Computed values

Hf2CBi2 (R-3m, #166) by r2SCAN+rVV10 => bulk modulus 62 GPa
Nb2PdSn (P2_1/m, #11) by DFT (r2SCAN) => bulk modulus 143 GPa
La6As2TeSe3 (C2/m, #12) by r2SCAN+rVV10 => bulk modulus 71 GPa
SrGe2O5 (Cmce, #64) by DFT (r2SCAN) => bulk modulus 123 GPa